First-principles data

crystal & symmetry & case & theory & remark & result \\
\hline
Ti$_2$RhCo$_5$ & I4/mmm, #139 & Mn atom occupying a Co lattice site (Mn$_{Co}$) (next to 8 Co and 4 Ti), substituted fraction x = 1/20 & r²SCAN & doubtful & electron spin polarization in an energy window around E$_F$ -79.05 %; net spin magnetisation per cell 23.64 Bohr magnetons \\
6H-BaFeO$_3$ & - & Si atom occupying an O lattice site (Si$_{O}$) (site 1 of 2), substituted fraction x = 1/18 & r²SCAN & - & density of electronic states g(E) within roughly 0.4 eV on either side of the Fermi level 0.266 states/eV per atom; electron spin polarization in an energy window around E$_F$ -9.18 %; net spin magnetisation per cell 25.78 Bohr magnetons; maximum local spin moment 3.818 Bohr magnetons \\
Li$_8$Ba$_2$BiSb$_3$ & Pm, #6 & - & GGA-PBEsol & - & hole effective mass (harmonic mean over directions) 0.293 m_0; mixing enthalpy with respect to R$\bar{3}$m Li$_4$BaBi$_2$ and R$\bar{3}$m Li$_4$BaSb$_2$ 0.772 meV per atom \\
palladium(II) selenide & - & (11-20) film, slab thickness of about 11 Å & optB88-vdW & - & density of electronic states g(E) within roughly 0.2 eV on either side of the Fermi level 0.482 states/eV per atom \\
YWN$_2$ & Pnma, #62 & O atom occupying a N lattice site (O$_{N}$) (next to 3 W and 3 Y), substituted fraction x = 1/16 & HSE & - & energy of substitution -1.8 eV \\
Ti$_3$MoRh$_2$ & P4/mmm, #123 & (110) facet, 6.6 Å thick & LDA & - & density of electronic states g(E) within roughly 0.2 eV on either side of the Fermi level 1.027 states/eV per atom \\
ZrCoGe & Pnma & (001) surface, 10.7 Å film & HSE & - & E$_{vac}$ − E$_F$ 3.4 eV \\
In$_4$Al$_2$As$_5$Sb & P3m1, #156 & neutral native Sb interstitial (Sb$_{i}$), 36-site supercell & r²SCAN & doubtful: the cell, or its vacuum, may be too small for this result & maximum host-atom displacement Δr$_{max}$ 2.081 Å \\
Bi$_4$V$_2$O$_{11}$ & P$\bar{1}$, #2 & Mo atom occupying a vanadium lattice site (Mo$_{V}$), substituted fraction x = 1/4 & PBEsol+DMFT & - & highest long-lived on-site d-electron moment in the paramagnetic (PM) phase 0.704 Bohr magnetons; maximum instantaneous local moment of a d shell 1.635 Bohr magnetons \\
La$_6$PS$_5$ & C2/m, #12 & - & GGA-PBEsol & - & calculated band gap E$_g$ 0.0 eV \\
Zr5CN4 & Immm & (010) surface, 6.9 Å film & r²SCAN & - & E$_{vac}$ − E$_F$ 2.4 eV \\
Sn2Ge3C & P3m1 & (11-20) surface, 7.9 Å film & MACE-MPA-0 (machine-learned potential) & - & specific surface energy 0.6 J/m^2 \\
Ge2Sb4STe7 & Cm & neutral Sb-on-Ge antisite (6-fold site), 42-atom cell, from the pure elements & PET-MAD-S 1.6 (machine-learned potential) & doubtful: it includes the strain energy of another functional's geometry & energy of formation -0.1 eV \\
WRh3Al2 & P4/mmm & - & r2SCAN+SOC & - & density of electronic states g(E) within roughly 0.4 eV on either side of the Fermi level 0.359 states/eV per atom \\
GeSi$_3$C$_3$Sn & C2, #5 & B atom occupying a C lattice site (B$_{C}$) (site 4 of 4), substituted fraction x = 1/12 & r2SCAN+rVV10 & - & energy of substitution 0.3 eV \\
Cs$_4$BeAsP & R3m, #160 & - & r²SCAN & - & hole effective mass (harmonic mean over directions) 1.305 m_0; polycrystalline shear modulus in the Voigt-Reuss-Hill approximation 6.40 GPa; E$_{VRH}$ 16.75 GPa; mixing enthalpy with respect to R$\bar{3}$m Cs$_4$BeP$_2$ and R$\bar{3}$m Cs$_4$BeAs$_2$ 0.307 meV per atom; Hill-averaged Poisson ratio 0.308; longitudinal acoustic velocity (polycrystalline average) 2.517 km s⁻¹ \\
L12 VCo$_3$ & - & Ru atom occupying a vanadium lattice site (Ru$_{V}$), substituted fraction x = 1/8 & rMS-RPBEl & - & density of electronic states g(E) within roughly 0.4 eV on either side of the Fermi level 0.930 states/eV per atom \\
TiNi$_6$Ga & P4/mmm, #123 & - & OFR2 & - & density of electronic states g(E) within roughly 0.4 eV on either side of the Fermi level 0.794 states/eV per atom \\
Y$_3$Ru$_3$Ga$_8$ & C2/m, #12 & neutral native Ga interstitial (Ga$_{i}$), 28-site supercell, all Δμ = 0 relative to the elemental phases & HSE & doubtful: it includes the strain energy of another functional's geometry & energy of formation 1.5 eV \\
tetragonal silver indium diselenide & - & (110) facet, 4.3 Å thick & SevenNet-0 (machine-learned potential) & - & specific surface energy 0.2 J/m^2 \\
SrHOI & C2/m, #12 & neutral Sr vacancy defect (v$_{Sr}$), 32-site supercell & N12 & doubtful: the moment doesn't fit the electron count, so bands are partly filled on this k-mesh & net spin magnetisation per cell 1.329 Bohr magnetons; maximum local spin moment 0.392 Bohr magnetons \\
CdZn$_2$O$_3$ & Pm, #6 & neutral Cd vacancy defect (v$_{Cd}$) (site 1 of 2), 24-site supercell & mBEEF & - & net spin magnetisation per cell 2 Bohr magnetons; maximum local spin moment 0.447 Bohr magnetons \\
ScAg$_8$ & I4/mmm, #139 & (110) facet, 12.2 Å thick & HSEsol & - & density of electronic states g(E) within roughly 0.2 eV on either side of the Fermi level 0.363 states/eV per atom \\
Ni5Ga2Sb & I4/mmm & (100) surface, 5.6 Å film & LDA & - & E$_{vac}$ − E$_F$ 4.8 eV \\